Computed values

| Compound | Symmetry | System | Functional | Remark | Result |
|---|---|---|---|---|---|
| ZnAlGaSe4 | I-4, #82 | - | DFT (PBEsol) | - | C33 67.41 GPa; C44 36.10 GPa; maximum phonon frequency at Γ (simulation cell) 366.1 cm^-1; E_mix (ref. ZnAl2Se4 and ZnGa2Se4, both I-4) 1.644 meV per atom; Poisson's ratio (Hill) 0.248; longitudinal sound velocity vl (polycrystalline) 3.993 km/s |
| Al3BP3As | Pmm2, #25 | -0.75% biaxial strain in the (001) plane | DFT (r2SCAN) | doubtful | ⟨ε∞⟩ 8.535; long-wavelength index of refraction (isotropic average) 2.921 |
| ordered Sn0.125Ge0.125Si0.75 | P-42m, #111 | +2.4% biaxial strain in the (001) plane | DFT (r2SCAN) | - | lowest zone-centre optic mode frequency (negative when imaginary) 92.05 cm^-1 |
| ScPdCdZn | F-43m, #216 | - | WC | - | near-Fermi-level density of states (DOS, window half-width ≈ 0.2 eV) 0.566 states/eV per atom; average Fermi velocity 5.541 10⁵ m/s |
| Ca2LaTaO6 | C2/m, #12 | - | DFT (PBEsol) | - | orientationally averaged effective hole mass (harmonic average) 2.207 m_e; arithmetic mean of the Voigt and Reuss shear moduli 52.27 GPa; VRH Young's modulus 139.3 GPa; Poisson's ratio (Hill) 0.333; longitudinal sound velocity vl (polycrystalline) 5.978 km/s |
| Sc2SnP | R-3m, #166 | - | DFT (PBEsol) | - | Debye temperature derived from elastic moduli 363.1 K |
| Nb5Al | Cmmm, #65 | - | DFT (r2SCAN) | - | near-Fermi-level density of states (DOS, window half-width ≈ 0.2 eV) 0.855 states/eV per atom |
| ZnScGaSe3Te | P1, #1 | - | DFT (PBEsol) | - | arithmetic mean of the Voigt and Reuss shear moduli 10.59 GPa; VRH Young's modulus 28.28 GPa; Poisson's ratio (Hill) 0.335; longitudinal sound velocity vl (polycrystalline) 2.991 km/s; transverse wave speed cT in a polycrystalline solid 1.490 km/s |
| WCu5 | R32 | on the lattice of WPt5 | TASK | - | theoretical band-gap energy 0.00 eV |
| SrMgAu2Ga2 | P-3m1, #164 | - | optB88-vdW | - | average volume per atom 21.7 A^3/atom |
| K2Tl3InBr6 | C2, #5 | - | DFT (PBEsol) | - | bulk modulus 19 GPa |
| TaCu2 | I4/mmm, #139 | - | HSEsol | - | theoretical band-gap energy 0.00 eV |
| Nb3MoW | Cmcm, #63 | - | SG4 | - | near-Fermi-level density of states (DOS, window half-width ≈ 0.4 eV) 0.859 states/eV per atom; E_mix (ref. Nb3Mo2 and Nb3W2, both I4/mmm) 1.277 meV per atom |
| Li2ZnSi | F-43m, #216 | - | DFT (PBEsol) | - | lowest zone-centre optic mode frequency (negative when imaginary) 226.9 cm^-1 |
| ordered Ba0.8Ca0.2Te | I4/mmm, #139 | +2.4% biaxial strain in the (110) plane | DFT (r2SCAN) | without LO-TO splitting | highest optical phonon frequency at Γ 150 cm^-1 |
| LaNiZnAl | R3m | - | HSE12+SOC | - | near-Fermi-level density of states (DOS, window half-width ≈ 0.2 eV) 0.494 states/eV per atom; average Fermi velocity 4.133 10⁵ m/s |